Calculations on the (0001) facet of yttrium selenide Y2Se3 (R-3c, No. 167) (9.6 Å film) with DFT-r2SCAN yield an electron affinity (EA) of 4.46 eV.
Calculations on a neutral Al vacancy (V_Al) in ordered Ga0.8Al0.2Sb (I-4m2, No. 119) (50-atom cell, from the pure elements) with DFT (LDA) (remark: doubtful: it includes the strain energy of another functional's geometry) yield a formation energy of 2.53 eV.
Calculations on a neutral Ga vacancy (V_Ga) (site 2 of 4) in Ga-Al compound Ga8Al3 (C2/m, No. 12) (44-atom cell, Ga-rich) with PET-OMat-S (machine-learned potential) yield a formation energy of 0.16 eV.
With DFT-r2SCAN, we obtain for a neutral interstitial O atom (O_i) in Ca-Au-Ag-Al compound Ca2Au4AgAl3 (P-4m2, No. 115) (30-atom cell) a density of states within about 0.4 eV of the Fermi energy of 0.378 states/eV per atom.
With DFT-r2SCAN, we obtain for a neutral Rb vacancy (V_Rb) (site 1 of 2) in cesium rubidium yttrium iodide CsRb2YI6 (R3, No. 146) (30-atom cell) a mean outward NN displacement Δr around the defect of 0.015 angstrom and a maximum change in position of a host atom of 2.702 angstrom.
With DFT-HSE06, we obtain for AlGaS2Se (010) (Cm, No. 8) (5.6 Å film) (remark: doubtful: the cells may differ in a second way, such as a distortion that only some of them made, so their differences needn't come from the stated change) an E_vac − E_VBM of 7.02 eV.
With mBEEF, we obtain for a nanosheet of hafnium bismuth telluride HfBiTe (R-3m, No. 166) (4 layers) a density of states within about 0.2 eV of the Fermi energy of 0.449 states/eV per atom.
With DFT-PBEsol, we obtain for the (100) facet of Sr-In-Sn compound Sr3In2Sn2 (Immm, No. 71) (11.4 Å film) a calculated electronic band gap of 0.00 eV.
With DFT-PBEsol, we obtain for the (110) facet of Nb-Ir compound NbIr8 (I4/mmm, No. 139) (17.4 Å film) a vacuum work function of 5.35 eV.
With DFT-PBEsol, we obtain for orthorhombic CaO3Ti (001) (Pnma, No. 62) (10.7 Å film) an electron affinity (EA) of 3.47 eV.
Calculations on LuAlSi (Cmcm) with r²SCAN+SOC yield a density of states within about 0.2 eV of the Fermi energy of 0.263 states/eV per atom.
Calculations on H3HoO3 (P63/m, No. 176) with PBEsol+SOC (remark: doubtful) yield a maximum local spin moment of 3.753 μB and a largest single-atom μ_orb (magnitude) of 4.108 μB.